Computed values

Task: estimate the LC-ωPBE-D3(BJ)/SMD//B3LYP-D4 with no outer waters result for the electrode reaction [TeO2(OH)4]²⁻ + 2H⁺ + 2e⁻ ⇄ [TeO3]²⁻ + 3H2O (aqueous) (remark: the same calculation in ωB97M-V/SMD missed its lab check; the method's mean absolute error on like measurements is 0.44 V).
Answer: standard reduction potential vs SHE 0.93 V

Task: estimate the HSE06 hybrid DFT result for Pd on Al's site in wurtzite AlN (P63mc) (charge +1, spin 1, about C3v symmetry, nucleus: Al with 4 N at 1.87 to 1.91 Å, 3.02 Å from the atom with the most spin, mean of 3 alike).
Answer: quadrupole coupling eQVzz/h of ²⁷Al 4.78 MHz, field-gradient asymmetry η 0.72, net spin on the atom (in its Voronoi cell) 0.001 electrons, net s spin on the atom (in its PAW sphere) -0.001 electrons, net p spin on the atom (in its PAW sphere) -0.002 electrons and net d spin on the atom (in its PAW sphere) 0.002 electrons

Task: estimate the HSE06 ΔSCF on r2SCAN+rVV10 geometries result for an O atom (bonded to H and C; donating an H bond to O) of intact adsorbed acetic acid on hydroxylated hexagonal La2O3(0001), with 10.0 OH per nm² (coverage 0.83 per nm²) (remark: its lab check passed, but had no case like this; one of several forms of this termination; the surface is metastable, as it has a lower form; the substrate's O line converged slowly; at best metastable, as a reacted form is lower; a bond of the surface opens; a little less sure, as it converged slowly).
Answer: core-level O 1s binding-energy shift (relative to the substrate's own line) 3.64 eV

Q: What does ωB97M-V/SMD//B3LYP-D4 give for the intermediate formed in water when OH⁻ cleaves the Si-N bond of SiF3-NHSiH3 (cluster model of Si3N4) (1 further explicit water, etchant at 1 mol/L, associative path; at this point: adduct)?
A: The Si-N Wiberg bond order (bond to the leaving group) is 0.75, the intrinsic atomic orbital charge on the central Si is 1.96 e, the intrinsic atomic orbital charge on the leaving N is -1.20 e and the Si-O Wiberg bond order (new bond) is 0.67.

Q: What does HSE06 (partly with r2SCAN force constants) + T-matrix give for an interstitial P atom in 3C-silicon carbide (net charge +1 e) (remark: not checked against measurements; the defect's scattering is probably a little low; a charged defect's resonance can depend on the cell's size; from a small supercell, whose images affect the defect strongly)?
A: The lowest resonant phonon-scattering frequency (sharp or broad, from the scattering phase shifts) is 5.3 THz.

Q: What does r2SCAN meta-GGA give for an O vacancy holding one H (charge 0; as H on metal; the missing O was bonded to 3 Ga; nearest metals Ga at 1.5 Å, Ga at 2.0 Å, Ga at 3.0 Å, Ga at 3.2 Å and Ga at 3.3 Å) in amorphous Ga2O3 (remark: not checked against measurements; a learned potential made the glass; this form is never the stable one in HSE06)?
A: The standard deviation of the whole ESR pattern from In, Ga and H hyperfine splittings is 91.1 mT, the standard deviation of the whole ESR pattern from In, Ga and H hyperfine splittings (without the nucleus that adds most) is 43.3 mT and the participation ratio of the spin (as a share of a cell of about 180 atoms) is 0.040.

Q: What does r2SCAN meta-GGA give for an As-on-Ga antisite defect next to an interstitial H atom in ZB gallium arsenide (charge +1, C3v symmetry, local vibrational mode: the highest of 2, mainly a stretch of As-H)?
A: The isotope shift of the harmonic wavenumber (D in place of the defect's H) is -608.3 cm-1 and the harmonic H/D wavenumber ratio (D in place of the defect's H) is 1.406.

Q: What does r2SCAN meta-GGA give for the Al-Ti pair (Al on Mo's site and Ti on Mo's site) in Mo (Im-3m) (108-site supercell)?
A: The Al-Ti distance (in the most stable configuration found) is 5.23 Å.

Task: estimate the r2SCAN+rVV10//rev-vdW-DF2 result for the reaction Sc(Me-amd)Cp2* → ScCp2* + Me-amd* on Al/Sc-terminated Al3Sc(111) precovered with 6.9 H per nm² (2.03 nm² cell, Me-amd: N,N'-dimethylacetamidinate) (remark: the same calculation in rev-vdW-DF2 missed its lab check on clean surfaces' barriers; the search may have missed a lower arrangement of the layer; any barrier to entering the layer is left out; only an estimate, as no saddle converged; further bonds break past the saddle).
Answer: energy of the transition state relative to the gas-phase reactant 0.33 eV

Task: estimate the r2SCAN meta-GGA result for Co replacing Hf in polar orthorhombic hafnium oxide (Pca21) (remark: this charge state isn't settled).
Answer: distance from the Co atom to its nearest neighbour, O (charge +2) 1.83 Å, displacement of the Co atom from the lattice site (charge +2) 0.33 Å, distance from the Co atom to its nearest neighbour, O (charge +1) 1.71 Å, displacement of the Co atom from the lattice site (charge +1) 0.34 Å, distance from the Co atom to its nearest neighbour, O (charge -3) 1.97 Å and displacement of the Co atom from the lattice site (charge -3) 0.79 Å

Q: What does r2SCAN+rVV10 on r2SCAN geometries give for one impact of a neutral 25 eV Ar atom on α-quartz SiO2(0001) with 9.7 geminal silanols/nm² and 2.8 added HF/nm² (incident along the normal, on a line that passes 1.49 Å from H 2.4 Å above the top and 1.65 Å from O 1.6 Å above the top, slab at 0 K, at the moment of the greatest force on the projectile) (remark: not checked against measurements; one trajectory, not a mean)?
A: The potential energy (relative to the slab at rest and the projectile far away) is 9.01 eV.

Q: What does rev-vdW-DF2//r2SCAN+rVV10 give for the etch step *NiBr + *Br → NiBr2(g) (the Ni is an adatom, and takes Br from the terrace) on Ni(111) with a terrace Br coverage of 1.2 nm⁻² (simulation cell with a 0.83 nm² cross-section parallel to the surface) (remark: not checked against measurements; a higher saddle may lie on the way)?
A: The activation barrier is 0.07 eV and the reverse barrier (from the adsorbed products) is 0.22 eV.